First-principles data

compound	system	method	remark	d$_{TS}$(Si–Si) of the breaking bond [angstrom]	imaginary frequency of the transition state (magnitude, rigid slab) [cm^-1]	net Bader charge of the adsorbate at the transition state [e]	ΔE$_{ZPE}$‡ for the forward reaction [eV]
the reaction Si2Cl6* → 2 SiCl3* on Si-terminated TaSi2(10-12) precovered with 6.5 Br per nm²	1.53 nm² cell	rev-vdW-DF2	the surface itself rearranges; the layer rearranges into a higher form than its reference, and a lower one may exist; further bonds break past the saddle	2.83	22	-0.78	-0.05